r²SCAN+U gives LiWMoO3(PO4)2 (Cm, no. 8) a density-of-states mass of conduction electrons of 6.5 m₀, a N_c at 300 K of 4.2e+20 cm^-3, an energy distance to the next-lowest conduction band with the same spin orientation of 0.06 eV, a hole effective mass m_h* of 3.3 m₀, a hole density-of-states effective mass of 4.7 m₀ and an effective density of states in the valence band at 300 K of 2.6e+20 cm^-3. DFT (r2SCAN) predicts that La3Ni intermetallic (Pnma, no. 62) has an imaginary part of the dielectric constant due to interband transitions at 3 eV of 11 and an imaginary part of the dielectric constant due to interband transitions at 5 eV of 4.5. DFT (r2SCAN) predicts that Sc4Mg5Ag intermetallic (P4/mmm, no. 123) has a volume of 22.2 Å3/atom. r²SCAN+rVV10 predicts that C14H12ClNO (Pc, no. 7) has a calculated band gap of 2.61 eV.